Computed values

* cubic TaMnIrGa [#216]: r2SCAN 4s-projected electron count per Ga site in the occupied bands 1.1, barycentre of the filled part of the Ga 4s band referenced to the valence band edge Ev -8.38 eV, 4p-projected electron count per Ga site in the occupied bands 2.5, barycentre of the filled part of the Ga 4p band referenced to the valence band edge Ev -4.54 eV
* hexagonal Hf3B2Bi [#194]: r2SCAN CIE 1976 lightness 78, CIE 1976 a* coordinate 1, CIELAB b* 8, CIE 1976 a,b chroma 8